{"compound": "Fe2 Li2 O1 Se3", "space_group": "Pc, No. 7", "method": "r2SCAN", "average volume per atom [Å3/atom]": 19.5}
{"compound": "H2 K1 N2", "space_group": "C2/m, No. 12", "method": "r2SCAN", "average volume per atom [Å3/atom]": 16.0}